First-principles data

monoclinic GeSi5N8 (space group Pm), neutral V(N) (site 8 of 8), 28-atom cell / r2SCAN (remark: doubtful) / net spin moment of the cell 0.500 μB / largest spin moment on one atom 0.118 μB
rhombohedral Ga5ScN6 (space group R3), neutral N(i), 24-atom cell / r2SCAN / net spin moment of the cell 1 μB / largest spin moment on one atom 0.315 μB
trigonal W2SeTe3 (space group P3m1), Ta(W) (next to 3 Se and 3 Te), 25% Ta / PBE (remark: doubtful) / net spin moment of the cell 0.188 μB / largest spin moment on one atom 0.068 μB
monoclinic K2WO4 (space group C2/m), neutral V(K) (site 2 of 2), 28-atom cell / r2SCAN / net spin moment of the cell 1 μB / largest spin moment on one atom 0.143 μB
Mg4GeSiO8 (space group Ima2), neutral Mg vacancy (site 3 of 4), 28-atom cell / r2SCAN / net spin moment of the cell 2 μB / largest spin moment on one atom 0.490 μB
tetragonal FeGa3 (space group P42/mnm), Mn(Fe), 25% Mn / r2SCAN (remark: doubtful) / net spin moment of the cell 1 μB / largest spin moment on one atom 1.716 μB
monoclinic Mg4ZnO5 (space group C2/m), Ag(Mg) (site 1 of 2), 1 in 12 / PBEsol / net spin moment of the cell 0.999 μB / largest spin moment on one atom 0.386 μB
half-Heusler YPtSb, neutral Y(i), 48-atom cell / r2SCAN (remark: doubtful: the moment doesn't fit the electron count, so bands are partly filled on this k-mesh) / net spin moment of the cell 1.664 μB / largest spin moment on one atom 0.305 μB
trigonal Al3PAsSb (space group P3m1), neutral V(Al) (next to 3 P and 1 Sb), 24-atom cell / PBE (remark: doubtful: the moment doesn't fit the electron count, so bands are partly filled on this k-mesh) / net spin moment of the cell 0.669 μB / largest spin moment on one atom 0.058 μB
rutile SnO2 (space group P42/mnm), N(O), 1 in 16 / PBEsol / net spin moment of the cell 1 μB / largest spin moment on one atom 0.679 μB
monoclinic GeSi3O8 (space group C2), Ga(Si) (site 1 of 2), 1 in 12 / optB88-vdW / net spin moment of the cell 1 μB / largest spin moment on one atom 0.192 μB
monoclinic GeSi11 (space group Cm), neutral V(Si) (site 9 of 11), 36-atom cell / PBEsol (remark: doubtful) / net spin moment of the cell 0.323 μB / largest spin moment on one atom 0.063 μB
monoclinic In4Ga3AlN8 (space group Cm), Cd(In) (site 2 of 4), 1 in 8 / PBEsol (remark: doubtful) / net spin moment of the cell 0.165 μB / largest spin moment on one atom 0.051 μB
alpha-BeCl2 (space group Ibam), Te substituting for Cl, 5% Te / rev-vdW-DF2 / net spin moment of the cell 1 μB / largest spin moment on one atom 0.452 μB
rhombohedral HfSiC2 (space group R3m), Ta(Hf), 1 in 7 / LDA (remark: doubtful) / net spin moment of the cell 0.001 μB / largest spin moment on one atom 0.000 μB
MoSe2, P(Se) in a sheet, 4.17% P / HSE03 (remark: doubtful) / net spin moment of the cell 1 μB
trigonal Hf2ZrSe6 (space group P-3m1), P(Se) (site 2 of 3), 16.7% P / LDA (remark: doubtful) / net spin moment of the cell 0.013 μB / largest spin moment on one atom 0.005 μB
rock-salt CsF (space group Fm-3m), neutral F vacancy, 32-atom cell / PBEsol / net spin moment of the cell 1 μB / largest spin moment on one atom 0.018 μB
2H-WSe2 (space group P63/mmc), neutral W vacancy, 24-atom cell / r2SCAN (remark: doubtful: the moment doesn't fit the electron count, so bands are partly filled on this k-mesh) / net spin moment of the cell 1.875 μB / largest spin moment on one atom 0.251 μB
Na4FeO4 (space group P-1), Mg substituting for Na (site 3 of 4), 6.25% Mg / r2SCAN / net spin moment of the cell 17 μB / largest spin moment on one atom 3.924 μB
B2 CoAl, Mo(Al), 1 in 16 / PBEsol (remark: doubtful) / net spin moment of the cell 2.671 μB
HfZrSi2O8 (space group I-4m2), neutral H interstitial, 36-atom cell / PBE (remark: doubtful: the moment doesn't fit the electron count, so bands are partly filled on this k-mesh) / net spin moment of the cell 0.805 μB / largest spin moment on one atom 0.433 μB
alpha-Ge3N4, neutral V(N) (site 3 of 4), 28-atom cell / PBE+D3(BJ) (remark: doubtful) / net spin moment of the cell 0.498 μB / largest spin moment on one atom 0.096 μB
trigonal In2Ga3AlN6 (space group P3m1), C(N) (site 6 of 6), 1 in 24 / PBEsol (remark: doubtful) / net spin moment of the cell 0.248 μB / largest spin moment on one atom 0.069 μB